Relaxed structures from a DFT study of interstitial Fe in Al7BN8 (Cm)

They can include metastable forms and reference structures, such as a clean host or a free molecule. Learned potentials proposed many of the starting structures, and made any amorphous part.

A periodic cell (Al42B6FeN48, charge -2), relaxed in r2SCAN with forces of up to 0.46 eV/Å left:
97
Lattice="9.7657 0 0.0055 4.8829 -9.1373 0.0027 -0.0177 0 -10.5579" pbc="T T T"
Al 14.589 -9.125 -10.514
Al 5.001 -6.104 -10.527
Al 9.754 -6.105 -10.532
N 12.891 -6.094 -10.525
Al 4.847 -3.066 -10.535
N 7.996 -3.027 -10.516
Al 9.858 -3.016 -10.529
N 3.116 -0.025 -10.524
Al 4.99 -0.028 -10.521
Al 2.447 -4.556 -9.754
N 5.554 -4.562 -9.688
Al 7.401 -4.544 -9.656
Al 7.363 -7.663 -9.644
N 5.511 -7.637 -9.649
N 10.323 -7.62 -9.642
N 10.332 -4.564 -9.648
N 5.46 -1.572 -9.6
Al 7.349 -1.551 -9.601
Al 2.472 -1.497 -9.621
N 10.353 -1.489 -9.604
Al 12.216 -7.546 -9.512
N 3.338 -4.031 -8.161
N 12.992 -7.961 -7.91
Al 9.746 -7.668 -7.871
Al 5.156 -4.521 -7.884
N 7.833 -7.8 -7.803
Al 5.013 -7.648 -7.841
Al 9.79 -4.562 -7.843
N 7.845 -4.416 -7.801
N 7.904 -1.754 -7.761
Al 4.925 -1.524 -7.82
Al 9.801 -1.523 -7.827
N 3.017 -1.302 -7.768
B 12.46 -5.182 -7.621
B 7.318 -9.132 -7.009
N 5.561 -6.086 -6.973
N 9.918 -6.12 -6.969
B 7.34 -3.067 -6.992
N 5.735 -3.013 -6.961
N 10.414 -3.041 -6.984
Al 2.481 -2.903 -6.961
N 0.837 -0.036 -6.968
N 5.54 -0.01 -6.963
Fe 11.858 -6.536 -6.885
Al 7.5 -6.113 -6.929
Al 7.393 -0.143 -6.938
N 7.877 -3.088 -5.352
N 2.989 -0.018 -5.355
Al 9.762 -3.082 -5.255
Al 4.883 -6.131 -5.223
Al 9.817 -6.112 -5.179
N 3.123 -3.065 -5.246
Al 5.001 -3.072 -5.234
N 8.003 -0.07 -5.193
Al 0.114 -0.03 -5.234
Al 4.871 -0.016 -5.246
N 7.927 -6.121 -5.128
N 12.845 -6.191 -4.947
N 5.507 -7.656 -4.311
N 10.352 -7.679 -4.295
Al 7.359 -7.63 -4.307
Al 2.479 -4.589 -4.349
N 5.494 -4.591 -4.32
Al 7.353 -4.614 -4.309
N 10.358 -4.56 -4.313
Al 2.493 -1.567 -4.349
Al 7.372 -1.553 -4.324
N 10.381 -1.579 -4.333
N 5.492 -1.525 -4.333
Al 12.248 -7.729 -4.245
Al 4.935 -7.656 -2.554
Al 4.925 -4.566 -2.563
Al 4.944 -1.547 -2.564
Al 9.825 -1.529 -2.561
Al 9.822 -7.629 -2.527
N 7.912 -7.507 -2.462
N 7.915 -4.712 -2.465
Al 9.834 -4.587 -2.544
N 3.014 -4.416 -2.48
N 3.031 -1.641 -2.526
N 7.917 -1.444 -2.494
N 12.788 -7.826 -2.421
N 5.693 -6.107 -1.732
B 7.338 -6.109 -1.696
N 10.429 -6.106 -1.694
Al 12.271 -6.12 -1.698
N 5.529 -3.055 -1.696
Al 7.368 -3.062 -1.672
B 2.46 -3.047 -1.718
N 10.573 -3.045 -1.719
N 0.644 -0.026 -1.683
Al 2.483 -0.021 -1.678
N 5.69 -0.033 -1.708
B 7.338 -0.015 -1.645
N 2.964 -3.012 -0.186
N 7.885 -6.107 -0.103
N 7.829 -0.013 -0.097

A periodic cell (Al42B6FeN48, charge -2, atomic moments summing to 2 μB), relaxed in r2SCAN with forces of up to 0.44 eV/Å left:
97
Lattice="9.7657 0 0.0055 4.8829 -9.1373 0.0027 -0.0177 0 -10.5579" pbc="T T T"
Al 5.003 -6.113 -10.528
Al 9.757 -6.124 -10.523
N 12.888 -6.101 -10.534
Al 4.832 -3.088 -10.514
N 8 -3.043 -10.516
Al 9.862 -3.035 -10.528
N 3.111 -0.033 -10.515
Al 4.984 -0.037 -10.503
Al 9.713 -0.011 -10.52
Al 2.448 -4.553 -9.763
N 5.578 -4.587 -9.688
N 5.494 -7.652 -9.649
Al 7.35 -7.673 -9.637
N 10.347 -7.627 -9.607
Al 12.239 -7.607 -9.596
Al 7.424 -4.562 -9.646
N 10.335 -4.586 -9.645
N 5.452 -1.586 -9.594
Al 7.341 -1.577 -9.595
Al 2.473 -1.518 -9.61
N 10.352 -1.507 -9.604
N 3.436 -3.791 -8.281
N 12.927 -7.95 -7.942
Al 5.179 -4.527 -7.883
N 7.817 -7.792 -7.804
Al 9.728 -7.705 -7.839
Al 4.972 -7.641 -7.85
Al 9.852 -4.605 -7.819
N 7.874 -4.433 -7.79
N 7.902 -1.756 -7.758
Al 4.884 -1.572 -7.82
Al 9.795 -1.534 -7.827
B 2.872 -4.945 -7.684
N 2.981 -1.263 -7.749
B 7.29 -9.114 -7.013
N 9.97 -6.178 -6.951
N 5.57 -6.1 -6.968
B 7.352 -3.072 -6.984
N 10.406 -3.043 -6.974
N 5.504 -0.059 -6.965
Al 7.35 -0.144 -6.954
N 0.799 -0.022 -6.974
Fe 12.114 -6.369 -6.877
Al 7.5 -6.119 -6.927
N 5.754 -3.03 -6.946
Al 2.467 -2.873 -6.95
N 7.876 -3.084 -5.34
Al 9.755 -3.085 -5.25
N 2.969 -0.004 -5.347
Al 4.886 -6.119 -5.22
Al 9.793 -6.133 -5.174
Al 5.001 -3.067 -5.229
N 3.122 -3.045 -5.238
N 7.981 -0.056 -5.21
Al 0.095 -0.023 -5.237
Al 4.854 -0.02 -5.246
N 7.917 -6.116 -5.124
N 12.831 -6.179 -4.941
N 10.345 -7.683 -4.289
N 5.488 -7.65 -4.307
Al 7.343 -7.625 -4.303
Al 2.481 -4.568 -4.338
N 5.488 -4.587 -4.313
Al 7.348 -4.609 -4.304
N 10.358 -4.574 -4.32
Al 2.48 -1.552 -4.346
N 10.367 -1.574 -4.336
N 5.484 -1.522 -4.323
Al 7.363 -1.546 -4.328
Al 12.231 -7.729 -4.242
Al 4.923 -4.57 -2.555
Al 4.937 -1.555 -2.552
Al 9.815 -1.535 -2.563
Al 4.927 -7.663 -2.549
Al 9.814 -7.638 -2.523
N 7.904 -7.514 -2.461
N 7.911 -4.719 -2.463
Al 9.828 -4.598 -2.546
N 3.011 -4.421 -2.487
N 3.024 -1.64 -2.529
N 7.908 -1.449 -2.498
N 12.781 -7.832 -2.423
N 5.691 -6.116 -1.729
B 7.336 -6.12 -1.691
N 10.425 -6.115 -1.69
Al 12.268 -6.12 -1.707
N 5.522 -3.064 -1.683
Al 7.362 -3.07 -1.668
N 10.561 -3.053 -1.728
B 2.452 -3.043 -1.729
N 0.642 -0.035 -1.686
Al 2.481 -0.028 -1.672
N 5.683 -0.036 -1.696
B 7.333 -0.033 -1.654
N 2.95 -3.015 -0.221
N 7.891 -6.127 -0.103
N 7.834 -0.046 -0.113

A periodic cell (Al42B6FeN48, atomic moments summing to 2 μB), relaxed in r2SCAN with forces of up to 0.50 eV/Å left:
97
Lattice="9.7657 0 0.0055 4.8829 -9.1373 0.0027 -0.0177 0 -10.5579" pbc="T T T"
N 12.791 -6.101 -10.502
Al 9.906 -3.042 -10.545
Al 5.023 -0.021 -10.548
Al 4.868 -6.1 -10.437
Al 9.894 -6.101 -10.45
N 8.063 -6.101 -10.322
N 5.516 -7.63 -9.655
N 5.516 -4.569 -9.655
N 5.532 -1.568 -9.662
Al 7.411 -1.56 -9.67
Al 2.529 -1.503 -9.673
N 10.415 -1.494 -9.659
Al 7.418 -7.661 -9.608
N 10.437 -7.655 -9.621
Al 12.281 -7.635 -9.629
Al 2.515 -4.566 -9.635
Al 7.418 -4.541 -9.608
N 10.437 -4.545 -9.622
Al 9.869 -7.653 -7.86
Al 5 -7.617 -7.86
Al 4.999 -4.583 -7.86
Al 9.87 -4.547 -7.861
Al 4.994 -1.526 -7.887
Al 9.876 -1.536 -7.885
N 7.953 -7.785 -7.775
N 12.853 -7.501 -7.804
N 3.087 -4.701 -7.811
N 7.955 -4.417 -7.775
N 7.964 -1.645 -7.84
N 3.083 -1.42 -7.843
N 10.627 -6.099 -7.053
N 5.597 -6.099 -7.011
Al 7.436 -6.101 -6.994
B 12.272 -6.102 -7.029
Al 2.544 -3.044 -7.009
N 5.746 -3.048 -7.041
B 7.388 -3.044 -7.015
N 10.471 -3.035 -7.011
N 0.863 -0.013 -7.044
B 2.505 -0.02 -7.019
N 5.587 -0.026 -7.014
Al 7.426 -0.021 -7.006
N 7.892 -3.018 -5.461
N 3.01 -0.047 -5.464
N 12.822 -6.102 -5.44
Al 4.945 -6.101 -5.295
N 8.048 -6.1 -5.253
Al 9.93 -6.1 -5.295
N 3.201 -3.048 -5.291
Al 5.071 -3.038 -5.29
Al 9.791 -3.047 -5.306
Al 0.188 -0.025 -5.294
Al 4.909 -0.016 -5.308
N 8.083 -0.016 -5.288
Al 12.307 -7.652 -4.454
N 10.471 -7.647 -4.456
Al 2.541 -4.551 -4.461
N 10.47 -4.552 -4.457
N 5.533 -7.609 -4.359
Al 7.436 -7.648 -4.412
N 5.532 -4.592 -4.359
Al 7.435 -4.554 -4.411
Al 2.541 -1.576 -4.384
N 10.421 -1.564 -4.362
N 5.538 -1.498 -4.365
Al 7.424 -1.488 -4.382
N 8.205 -7.897 -2.76
N 8.207 -4.303 -2.76
Al 4.804 -7.748 -2.662
Al 10.038 -7.728 -2.667
Al 4.802 -4.451 -2.664
Al 10.04 -4.472 -2.667
N 12.707 -7.769 -2.567
N 2.942 -4.436 -2.575
Al 4.986 -1.544 -2.591
Al 9.869 -1.519 -2.589
N 3.078 -1.721 -2.53
N 7.961 -1.344 -2.527
N 5.096 -6.098 -1.764
B 6.449 -6.097 -1.843
Fe 8.125 -6.1 -1.828
N 5.583 -9.119 -1.75
N 10.37 -6.101 -1.74
Al 12.275 -6.102 -1.714
N 5.581 -3.081 -1.749
B 2.478 -3.014 -1.733
Al 7.439 -2.999 -1.744
N 10.66 -2.994 -1.715
Al 2.557 -0.065 -1.747
N 5.777 -0.068 -1.719
B 7.362 -0.049 -1.734
N 3.05 -3.055 -0.139
N 7.934 -0.009 -0.135
Al 4.939 -3.061 -0.018
N 8.047 -3.059 0.001
Al 0.056 -0.001 -0.021
N 3.164 -0.004 -0.002

A periodic cell (Al42B6FeN48, atomic moments summing to 1.9 μB), relaxed in r2SCAN with forces of up to 0.66 eV/Å left:
97
Lattice="9.7657 0 0.0055 4.8829 -9.1373 0.0027 -0.0177 0 -10.5579" pbc="T T T"
Al 4.997 -6.102 -10.529
Al 9.76 -6.111 -10.522
N 12.875 -6.094 -10.484
N 8.011 -3.052 -10.525
Al 9.872 -3.037 -10.521
N 3.124 -0.004 -10.526
Al 4.994 -0.019 -10.518
Al 9.73 -0.012 -10.536
Al 2.461 -4.514 -9.795
Al 7.349 -7.653 -9.655
N 5.493 -7.645 -9.654
N 5.539 -4.551 -9.69
Al 7.392 -4.558 -9.676
N 10.352 -7.613 -9.6
Al 12.241 -7.648 -9.638
N 10.365 -4.588 -9.603
N 5.471 -1.565 -9.602
Al 7.357 -1.583 -9.618
Al 2.474 -1.474 -9.634
N 10.36 -1.502 -9.606
N 3.288 -4.103 -8.115
N 12.911 -7.916 -7.942
Al 4.977 -7.663 -7.867
Al 9.695 -7.688 -7.855
Al 5.184 -4.5 -7.896
N 7.81 -7.767 -7.796
Al 9.74 -4.57 -7.832
N 7.821 -4.458 -7.796
N 7.912 -1.765 -7.774
Al 9.811 -1.55 -7.835
Al 4.926 -1.511 -7.831
N 3.016 -1.295 -7.781
B 2.838 -5.237 -7.494
B 7.301 -9.129 -7.001
N 5.479 -6.088 -6.982
N 10.133 -6.141 -6.966
B 7.333 -3.059 -6.977
N 10.417 -3.074 -6.981
N 5.725 -3.003 -6.964
Al 7.373 -0.175 -6.964
N 0.809 -0.035 -6.982
N 5.528 -0.004 -6.966
Al 7.372 -6.12 -6.94
Al 2.47 -2.857 -6.95
Fe 12.02 -6.602 -6.736
N 7.868 -3.076 -5.369
N 2.974 -0.011 -5.369
Al 4.885 -6.113 -5.199
N 7.909 -6.113 -5.18
Al 9.763 -6.111 -5.165
N 3.111 -3.067 -5.246
Al 4.994 -3.058 -5.229
Al 9.756 -3.077 -5.249
Al 0.103 -0.023 -5.236
Al 4.862 -0.011 -5.245
N 7.982 -0.032 -5.221
N 12.817 -6.161 -4.96
N 10.355 -7.66 -4.308
N 5.49 -7.641 -4.316
Al 7.347 -7.624 -4.318
Al 2.475 -4.551 -4.287
N 5.489 -4.582 -4.323
Al 7.35 -4.603 -4.318
N 10.354 -4.568 -4.319
Al 2.483 -1.558 -4.346
N 10.37 -1.573 -4.34
N 5.487 -1.512 -4.337
Al 7.366 -1.535 -4.335
Al 12.245 -7.73 -4.199
Al 4.941 -4.561 -2.555
Al 4.949 -1.54 -2.564
Al 9.829 -1.531 -2.562
Al 4.949 -7.654 -2.546
Al 9.82 -7.621 -2.531
N 7.911 -7.5 -2.482
N 7.915 -4.715 -2.484
Al 9.83 -4.591 -2.539
N 3.026 -4.421 -2.459
N 3.034 -1.643 -2.526
N 7.918 -1.432 -2.507
N 12.8 -7.808 -2.407
N 5.694 -6.104 -1.727
B 7.338 -6.109 -1.705
N 10.431 -6.105 -1.682
Al 12.272 -6.113 -1.678
Al 7.38 -3.061 -1.686
N 10.581 -3.051 -1.714
B 2.463 -3.027 -1.715
N 5.543 -3.047 -1.705
N 0.657 -0.028 -1.694
Al 2.494 -0.015 -1.686
N 5.696 -0.021 -1.709
B 7.342 -0.034 -1.667
N 2.982 -2.988 -0.178
N 7.888 -6.111 -0.109
N 7.85 -0.053 -0.12
Al 4.884 -3.045 0.003

A periodic cell (Al42B6FeN48, charge -1, atomic moments summing to 1.1 μB), relaxed in r2SCAN with forces of up to 0.65 eV/Å left:
97
Lattice="9.7657 0 0.0055 4.8829 -9.1373 0.0027 -0.0177 0 -10.5579" pbc="T T T"
Al 4.998 -6.104 -10.527
Al 9.761 -6.109 -10.519
N 12.88 -6.093 -10.503
Al 4.858 -3.053 -10.546
N 8.005 -3.045 -10.521
Al 9.867 -3.031 -10.522
N 3.121 -0.011 -10.524
Al 4.992 -0.021 -10.513
Al 9.722 -0.003 -10.528
Al 2.459 -4.522 -9.785
N 5.504 -7.641 -9.653
N 5.544 -4.556 -9.689
Al 7.394 -4.554 -9.666
Al 7.36 -7.657 -9.643
N 10.349 -7.615 -9.611
Al 12.238 -7.623 -9.605
N 10.357 -4.579 -9.615
N 5.467 -1.569 -9.599
Al 7.355 -1.571 -9.609
Al 2.473 -1.483 -9.628
N 10.357 -1.497 -9.605
N 3.305 -4.04 -8.156
N 12.94 -7.965 -7.951
Al 4.982 -7.657 -7.86
Al 5.163 -4.511 -7.89
N 7.829 -7.78 -7.795
Al 9.742 -7.664 -7.844
Al 9.751 -4.569 -7.831
N 7.825 -4.445 -7.798
N 7.909 -1.77 -7.767
Al 4.918 -1.518 -7.825
Al 9.807 -1.54 -7.83
N 3.011 -1.293 -7.775
B 2.815 -5.205 -7.569
B 7.309 -9.126 -7.005
N 5.515 -6.091 -6.978
N 10.048 -6.12 -6.962
B 7.333 -3.068 -6.983
N 10.416 -3.061 -6.982
N 5.725 -3.011 -6.962
Al 2.473 -2.871 -6.955
Al 7.372 -0.175 -6.96
N 0.817 -0.032 -6.978
N 5.527 -0.017 -6.962
Al 7.423 -6.122 -6.932
Fe 12.041 -6.569 -6.809
N 7.868 -3.082 -5.362
N 2.977 -0.013 -5.361
Al 9.756 -3.083 -5.252
Al 4.871 -6.119 -5.211
N 7.92 -6.116 -5.156
Al 9.796 -6.112 -5.179
N 3.112 -3.065 -5.245
Al 4.994 -3.063 -5.231
Al 0.103 -0.023 -5.237
Al 4.862 -0.013 -5.245
N 7.984 -0.043 -5.214
N 12.817 -6.173 -4.937
N 10.347 -7.67 -4.297
N 5.494 -7.645 -4.315
Al 7.351 -7.623 -4.313
Al 2.475 -4.567 -4.307
N 5.488 -4.586 -4.323
Al 7.349 -4.61 -4.316
N 10.355 -4.564 -4.313
Al 2.482 -1.559 -4.349
N 10.369 -1.575 -4.339
N 5.487 -1.518 -4.334
Al 7.366 -1.541 -4.333
Al 12.237 -7.729 -4.211
Al 4.941 -7.655 -2.55
Al 4.933 -4.562 -2.559
Al 4.945 -1.542 -2.562
Al 9.825 -1.531 -2.562
Al 9.818 -7.624 -2.527
N 7.908 -7.502 -2.471
N 7.912 -4.715 -2.475
Al 9.829 -4.59 -2.541
N 3.02 -4.413 -2.465
N 3.03 -1.639 -2.528
N 7.916 -1.438 -2.504
N 12.793 -7.819 -2.41
N 5.691 -6.106 -1.728
B 7.336 -6.111 -1.699
N 10.429 -6.105 -1.683
Al 12.271 -6.114 -1.69
N 5.537 -3.05 -1.7
Al 7.375 -3.062 -1.681
B 2.463 -3.031 -1.719
N 10.575 -3.048 -1.715
N 0.651 -0.028 -1.69
Al 2.488 -0.016 -1.681
N 5.691 -0.026 -1.704
B 7.341 -0.029 -1.659
N 2.974 -2.99 -0.189
N 7.889 -6.11 -0.105
N 7.843 -0.044 -0.118

A periodic cell (Al42B6FeN48, charge -1, atomic moments summing to 1.1 μB), relaxed in r2SCAN with forces of up to 0.16 eV/Å left:
97
Lattice="9.7657 0 0.0055 4.8829 -9.1373 0.0027 -0.0177 0 -10.5579" pbc="T T T"
N 7.915 -9.135 -10.512
Al 9.76 -9.133 -10.421
N 12.64 -9.134 -10.357
N 5.45 -7.635 -9.655
Al 2.48 -4.575 -9.68
Al 7.363 -4.556 -9.679
N 10.366 -4.582 -9.658
N 5.484 -4.549 -9.661
N 10.333 -1.494 -9.652
Al 7.324 -7.633 -9.643
N 10.323 -7.567 -9.598
Al 12.2 -7.514 -9.563
N 5.44 -1.562 -9.602
Al 7.318 -1.617 -9.566
Al 2.442 -1.5 -9.645
Al 4.94 -7.592 -7.869
N 3.026 -4.668 -7.855
Al 4.939 -4.576 -7.884
Al 9.823 -4.555 -7.881
N 7.91 -4.465 -7.853
Al 9.823 -1.539 -7.865
N 7.896 -7.74 -7.806
Al 9.806 -7.609 -7.829
N 12.791 -7.446 -7.778
N 7.908 -1.687 -7.782
Al 4.925 -1.522 -7.833
N 3.016 -1.393 -7.808
N 5.703 -9.133 -7.05
B 7.334 -9.136 -7.016
N 10.434 -9.134 -7.001
Al 12.278 -9.135 -7.012
N 5.536 -6.077 -7.016
Al 7.373 -6.084 -6.993
N 10.573 -6.072 -7.025
B 12.229 -6.051 -7.017
N 5.69 -3.057 -7.028
B 7.346 -3.084 -7.021
N 10.418 -3.053 -7.013
Al 2.49 -3.049 -6.995
N 12.74 -6.028 -5.513
N 7.857 -3.106 -5.518
N 7.915 -9.135 -5.441
Al 5.06 -9.134 -5.276
Al 9.791 -9.134 -5.278
N 12.937 -9.135 -5.286
Al 4.88 -6.098 -5.287
N 8.041 -6.077 -5.281
Al 9.901 -6.066 -5.263
N 3.159 -3.055 -5.284
Al 5.018 -3.065 -5.265
Al 9.763 -3.034 -5.284
Al 12.261 -7.551 -4.487
Al 7.377 -1.583 -4.494
N 5.61 -7.586 -4.445
Al 7.451 -7.59 -4.403
N 10.378 -7.627 -4.357
N 5.508 -4.601 -4.357
Al 7.397 -4.601 -4.363
Al 2.513 -4.531 -4.366
N 10.391 -4.53 -4.354
Al 2.567 -1.543 -4.405
N 5.496 -1.503 -4.36
N 10.492 -1.544 -4.443
N 13.051 -7.131 -2.91
N 8.167 -2.008 -2.919
Al 5.053 -7.524 -2.678
Al 9.934 -1.607 -2.676
Fe 7.996 -0.001 -2.693
Al 9.854 -7.608 -2.552
Al 4.955 -4.56 -2.583
Al 9.838 -4.572 -2.58
Al 4.972 -1.523 -2.554
N 7.931 -7.527 -2.533
N 7.935 -4.807 -2.506
N 3.051 -4.328 -2.509
N 3.047 -1.608 -2.536
N 5.466 -9.134 -1.757
Al 7.409 -3.141 -1.753
Al 7.35 -9.136 -1.709
N 5.764 -6.069 -1.73
B 7.366 -6.094 -1.726
N 10.449 -6.088 -1.716
Al 12.292 -5.993 -1.749
N 10.646 -3.06 -1.726
B 2.481 -3.039 -1.73
N 5.565 -3.044 -1.719
N 10.462 -9.133 -1.569
B 7.1 0.001 -1.177
N 7.881 -6.108 -0.118
N 2.998 -3.025 -0.121
Al 14.571 -9.134 -0.01
Al 5.003 -6.095 -0.007
Al 9.767 -6.09 -0.005
N 12.888 -6.088 0.005
Al 4.884 -3.041 -0.008
N 8.006 -3.043 0.001
Al 9.887 -3.036 -0.003

A periodic cell (Al42B6FeN48, charge +1, atomic moments summing to 2.8 μB), relaxed in r2SCAN with forces of up to 0.21 eV/Å left:
97
Lattice="9.7657 0 0.0055 4.8829 -9.1373 0.0027 -0.0177 0 -10.5579" pbc="T T T"
N 8.054 -9.121 -10.542
Al 9.916 -9.11 -10.519
Al 5.033 -6.092 -10.522
N 12.937 -6.082 -10.54
Al 4.914 -3.032 -10.53
N 8.035 -3.033 -10.493
Al 9.932 -3.033 -10.548
Al 2.555 -4.576 -9.695
Al 7.4 -4.619 -9.725
N 10.472 -4.589 -9.718
Al 2.555 -1.491 -9.695
N 10.473 -1.477 -9.718
Al 7.4 -1.447 -9.725
Al 7.4 -7.655 -9.632
N 5.514 -7.635 -9.613
N 10.397 -7.567 -9.61
Al 12.283 -7.548 -9.63
N 5.516 -4.532 -9.593
N 5.516 -1.532 -9.592
N 8.158 -4.894 -8.064
N 8.16 -1.172 -8.065
Al 10.025 -4.725 -7.957
Al 10.027 -1.339 -7.957
N 7.943 -7.817 -7.773
Al 4.963 -7.563 -7.843
Al 9.846 -7.64 -7.84
N 12.825 -7.389 -7.769
N 2.995 -4.651 -7.804
Al 4.903 -4.587 -7.836
Al 4.903 -1.478 -7.835
N 2.996 -1.417 -7.805
Fe 8.238 -3.031 -7.539
N 5.762 -9.059 -6.973
B 7.36 -9.096 -6.967
Al 12.29 -9.029 -6.995
Al 7.407 -6.175 -6.998
N 5.564 -6.052 -6.975
N 10.644 -6.142 -6.971
B 12.242 -6.108 -6.964
Al 2.45 -3.034 -6.981
N 10.299 -3.033 -7.049
N 5.564 -0.013 -6.974
N 5.47 -3.031 -6.83
B 6.846 -3.033 -6.414
N 12.76 -6.068 -5.378
N 2.994 0 -5.383
Al 4.991 -9.11 -5.252
Al 9.767 -9.129 -5.254
Al 4.884 -6.075 -5.258
N 7.999 -6.078 -5.252
N 12.882 -9.126 -5.249
Al 9.874 -6.093 -5.25
N 2.993 -3.033 -5.223
N 7.761 -3.034 -5.23
Al 9.761 -3.032 -5.239
Al 4.817 -3.033 -5.072
N 5.499 -7.574 -4.353
Al 7.378 -7.586 -4.363
N 10.382 -7.628 -4.352
Al 12.26 -7.618 -4.36
N 10.335 -4.539 -4.355
N 10.335 -1.525 -4.355
Al 7.334 -4.661 -4.267
Al 2.446 -4.551 -4.339
N 5.459 -4.582 -4.304
Al 2.446 -1.516 -4.339
N 5.459 -1.484 -4.303
Al 7.335 -1.407 -4.267
Al 4.961 -7.607 -2.578
Al 9.845 -7.595 -2.576
Al 9.839 -4.574 -2.561
Al 9.84 -1.49 -2.559
N 12.812 -7.717 -2.535
N 7.931 -7.487 -2.538
N 7.929 -4.695 -2.482
Al 4.948 -4.554 -2.522
N 3.036 -4.428 -2.517
N 3.034 -1.64 -2.516
Al 4.947 -1.51 -2.521
N 7.93 -1.373 -2.482
N 10.602 -3.032 -1.752
N 5.562 -9.112 -1.727
Al 7.399 -9.118 -1.698
N 10.603 -9.113 -1.718
B 12.242 -9.085 -1.711
N 5.72 -6.088 -1.722
B 7.36 -6.12 -1.714
N 10.445 -6.089 -1.725
Al 12.282 -6.085 -1.695
B 2.473 -3.034 -1.73
N 5.568 -3.032 -1.69
Al 7.407 -3.034 -1.681
N 12.769 -9.07 -0.18
N 7.886 -6.135 -0.183
N 3.048 -3.034 -0.146
Al 4.908 -9.111 -0.014
Al 9.791 -6.091 -0.012

A periodic cell (Al42B6FeN48, charge -3, atomic moments summing to 1.2 μB), relaxed in r2SCAN with forces of up to 0.36 eV/Å left:
97
Lattice="9.7657 0 0.0055 4.8829 -9.1373 0.0027 -0.0177 0 -10.5579" pbc="T T T"
Al 4.994 -6.132 -10.504
Al 9.738 -6.146 -10.533
N 7.988 -3.067 -10.502
Al 9.859 -3.052 -10.534
N 3.098 -0.102 -10.464
Al 4.968 -0.062 -10.49
Al 9.735 -0.047 -10.495
Al 4.765 -3.123 -10.441
Al 12.185 -4.587 -9.81
N 10.31 -4.613 -9.671
N 5.497 -7.675 -9.628
Al 7.358 -7.714 -9.603
N 10.348 -7.641 -9.613
Al 12.243 -7.629 -9.629
N 5.557 -4.623 -9.624
Al 7.409 -4.583 -9.609
N 5.454 -1.592 -9.591
Al 7.328 -1.594 -9.591
N 10.369 -1.546 -9.584
Al 2.525 -1.678 -9.515
N 3.34 -3.346 -8.555
N 12.895 -7.908 -7.95
B 3.05 -4.583 -7.865
N 7.865 -7.745 -7.777
Al 9.771 -7.706 -7.824
Al 4.945 -7.645 -7.837
Al 5.086 -4.655 -7.805
Al 9.919 -4.601 -7.82
N 7.917 -4.454 -7.763
N 7.887 -1.752 -7.752
Al 4.829 -1.623 -7.824
Al 9.788 -1.527 -7.817
N 2.954 -1.164 -7.642
Fe 12.334 -6.022 -7.071
B 7.292 -9.061 -6.96
N 10.198 -6.183 -6.96
N 5.735 -3.088 -6.954
B 7.34 -3.09 -6.988
N 10.381 -3.02 -6.95
N 5.497 -0.089 -6.966
Al 7.338 -0.118 -6.962
N 0.781 -0.001 -6.953
N 5.626 -6.18 -6.904
Al 7.48 -6.116 -6.911
Al 2.44 -2.834 -6.922
N 7.846 -9.105 -5.299
N 7.863 -3.083 -5.325
Al 4.882 -6.126 -5.2
Al 9.844 -6.14 -5.197
Al 4.993 -3.077 -5.23
Al 9.739 -3.076 -5.241
N 3.117 -3.01 -5.213
N 7.98 -0.054 -5.218
Al 0.09 -0.011 -5.224
Al 4.851 -0.03 -5.246
N 7.972 -6.114 -5.129
N 12.82 -6.168 -5.001
Al 2.483 -4.559 -4.373
N 10.354 -7.69 -4.294
Al 12.235 -7.717 -4.281
N 5.489 -7.644 -4.277
Al 7.348 -7.604 -4.277
N 5.493 -4.596 -4.302
Al 7.355 -4.615 -4.303
N 10.359 -4.573 -4.333
N 10.354 -1.563 -4.328
Al 2.469 -1.527 -4.335
N 5.479 -1.531 -4.313
Al 7.351 -1.54 -4.329
Al 9.815 -4.614 -2.561
Al 9.798 -1.542 -2.559
N 12.777 -7.846 -2.452
Al 4.925 -7.677 -2.524
Al 9.815 -7.659 -2.528
N 7.901 -4.733 -2.458
Al 4.915 -4.58 -2.542
N 3.002 -4.453 -2.542
N 3.015 -1.641 -2.541
Al 4.926 -1.582 -2.536
N 7.89 -1.459 -2.492
N 7.902 -7.534 -2.436
B 2.437 -3.069 -1.788
N 10.526 -3.069 -1.757
N 5.685 -6.129 -1.709
B 7.327 -6.141 -1.668
N 10.415 -6.13 -1.702
Al 12.258 -6.137 -1.743
N 0.639 -0.053 -1.67
N 5.675 -0.052 -1.69
B 7.332 -0.054 -1.663
N 5.502 -3.085 -1.641
Al 7.342 -3.089 -1.648
Al 2.481 -0.064 -1.631
N 2.909 -3.07 -0.347
N 7.873 -6.155 -0.092
N 7.847 -0.07 -0.12
N 12.899 -6.136 -0.026
